DFT results

GGA-PBEsol gives H at the O position (H(O)) in cuprite-type Ag2O (1/8 substitution) a mean dopant–neighbour distance over the 4 closest atoms of 1.862 angstrom and an atomic volume change ΔΩ/Ω0 of -6.321 %. MACE-MPA-0 (machine-learned potential) predicts that BaCaTi2O6 in P4/mmm has a cell volume per atom of 12 Å^3/atom. optB86b-vdW predicts that neutral W on the Te site (W(Te)) in WMoS2Te2 in P-6m2 (24-atom simulation cell) has a M_tot per cell of 0.057 μB and a maximum atom-resolved spin moment of 0.015 μB. GGA-PBEsol predicts that a neutral Mg vacancy (site 2 of 3) in MgZnO2 in Cm (36-atom cell, from the pure elements) (remark: doubtful: it includes the strain energy of another functional's geometry) has an E_form of 8.4 eV. PBEsol+D3 predicts that a (110)-oriented surface of zinc blende GaSb in F-43m (17.3-Å-thick slab) has an ionization potential (IP) of 4.5 eV. When it is measured, the ionisation energy is 4.79 eV (single crystal, (110) face, 1x1 surface). SevenNet-l3i5+D3(BJ) (machine-learned potential) gives Hf2TiSiO8 in I-4m2 a cell volume per atom of 11 Å^3/atom. GGA-PBEsol gives ordered In0.5Ga1.5O3 in Cm a calculated maximum gap around the Fermi energy of 1.828 eV and a calculated ε(lowest unoccupied) − ε(highest occupied) of 1.828 eV. When In0.5Ga1.5O3 (alloy) is measured, the band gap is 4.55 eV (film). GGA-PBE predicts that a neutral Si-site vacancy (V(Si)) (6-fold site) in ordered Ge1.5Si1.5N4 in R-3m (28-atom simulation cell) has a mean radial shift ⟨Δr⟩ of the defect's first neighbours (negative if inward) of 0.136 angstrom and a largest atomic shift in the host crystal of 0.136 angstrom. r²SCAN gives a (11-20)-oriented surface of TiP-type ZrAs (9.5-Å-thick slab) a workfunction of 3.9 eV. r²SCAN+rVV10 gives a neutral Pd-site vacancy (V(Pd)) (4-fold site) in Pd2Si in P31m (27-atom simulation cell) an electronic DOS in a window of about ±0.4 eV centered on the Fermi energy of 0.209 states/eV per atom. DFT-LDA predicts that a (100)-oriented surface of In3PAsSb in Imm2 (6.5-Å-thick slab) has an electron affinity of 4.8 eV. PBE+D3(BJ) gives a sheet of InGaSe2 in R3m (3 layers) an energy of cleavage of 0.3 J/m2. DFT-LDA gives a (001)-oriented surface of EuTe in Fm-3m (6.4-Å-thick slab) (remark: doubtful: it includes the strain energy of another functional's geometry) a γ_surf of 0.5 J/m2. GGA-PBE predicts that Li2CdGeS4 in Pmn21 has a harmonic average of the effective mass of holes over crystal directions of 0.812 m_0. optB88-vdW predicts that GeSi3C3Sn in P3m1 (remark: doubtful: it includes the strain energy of another functional's geometry) has a formation energy from the elements of 0.5 eV/atom. GGA-PBEsol predicts that the (010) surface of β-AuSe in C2/m (5.6 Å film) has a workfunction of 4.8 eV.